r2SCAN+rVV10 gives the reaction HfCp2Cl2 → C10H9Cl2Hf* + H* (by C-H scission, with the H going to the surface's N; HfCp2Cl2 = dichlorobis(cyclopentadienyl)hafnium) on clean TiN(100) (1.16 nm² cell) a Bader charge of the reacting Ti atom at the transition state of 1.86 e, a Bader charge of the reacting N atom at the transition state of -1.73 e, a Bader charge of the reacting C atom at the transition state of -0.51 e and a Bader charge of the reacting H atom at the transition state of 0.30 e.